DFT (r2SCAN) gives SrAg(SO4)2 (P-1, no. 2) a root-mean-square displacement of sulfur atoms along a at 298 K of 0.081 angstrom, a square root of the b-axis mean-square displacement of S at 298 K of 0.089 angstrom, an rms vibrational amplitude of sulfur in the c direction at 298 K of 0.094 angstrom, a root-mean-square displacement of oxygen atoms along a at 298 K of 0.110 angstrom, a square root of the b-axis mean-square displacement of O at 298 K of 0.117 angstrom and an rms vibrational amplitude of oxygen in the c direction at 298 K of 0.124 angstrom. DFT (r2SCAN) predicts that the 193Ir Mössbauer spectrum of MgRuIr2Ga4 (R-3m) has a Mössbauer quadrupole splitting of iridium of -0.27 mm/s, an Ir-site Vzz of -1.74 ×10²¹ V/m² and an electric field gradient asymmetry η at the iridium nucleus of 0.00. r2SCAN+SOC gives Mn2CuGa4 (I4/mmm, no. 139) an anisotropy constant K of 0.26 MJ/m³, a MAE of 0.087 meV per magnetic atom, an anisotropy field of 0.98 T, a magnetic hardness parameter κ of 0.85 and an upper bound on (BH)_max of 92 kJ/m³. r2SCAN+rVV10 predicts that Rb2BaHg2Se4 (C2/m, no. 12) has a Hg-site Vzz of -18.3 ×10²¹ V/m², an electric field gradient asymmetry η at the mercury nucleus of 0.95, a size of the Hg NMR quadrupolar coupling CQ of 171 MHz and a highest Hg NQR frequency of 97.8 MHz.